Simulation summary

Within DFT (r2SCAN), BaNi$_2$Sn$_2$ intermetallic (P4/nmm, No. 129) is found to have a PDOS(E$_F$) of barium 5d orbitals per eV per atom of Ba of 0.56, a PDOS(E$_F$) of nickel 3d orbitals per eV per atom of Ni of 0.66, a PDOS(E$_F$) of tin 5s orbitals per eV per atom of Sn of 0.040 and a PDOS(E$_F$) of tin 5p orbitals per eV per atom of Sn of 0.59.
Within DFT (r2SCAN), Cs2AgClF8 (Immm) is found to have a hull distance of 11 meV atom⁻¹, a cohesion energy of 2.78 eV/atom and a theoretical density of 4.23 g/cm³.
SrYPt$_{10}$ intermetallic (Pmmm, No. 47) was studied in DFT (r2SCAN), where its volume-normalised absorption cross-section of a small spherical particle in water over 400–700 nm equals 15 μm²/μm³ and its volume-normalised absorption cross-section of a small spherical particle in water over 700–1350 nm equals 4.0 μm²/μm³.
Within DFT (r2SCAN), lanthanum palladium germanide (LaPd$_3$Ge) (Cmcm, No. 63) is found to have a Fermi-level density of states of 0.54 per eV per atom.